## bare non-crystalline HfO2, surface O atom (bonded to H and 2 Hf; 0.4 Å below the adsorbate-free surface's top heavy atom) beside reacted HF (split into F (on Hf) and H (on O)), surface concentration Γ = 0.84 nm⁻²
r²SCAN+rVV10 results
remark: one small patch, and a learned potential made the glass; other products may be lower
bond length O-H: 0.96 Å
bond length O-Hf: 2.18 Å

## low-cristobalite SiO2 (101) facet terminated by single silanols at 4.9/nm², surface O atom (bonded to H and Si, and to Hf of the adsorbate; level with the adsorbate-free surface's top heavy atom) beside the adsorbed product of the step O-HfCl3* + AcOH → O-HfCl2(OAc)* + HCl (earlier: HfCl4 binds at O-H and loses Cl as HCl), surface concentration Γ = 0.61 nm⁻²
r²SCAN+rVV10 results
remark: the product may have lower forms
bond length O-H: 0.97 Å
bond length O-Si: 1.67 Å
bond length O-Hf (to the adsorbate): 2.37 Å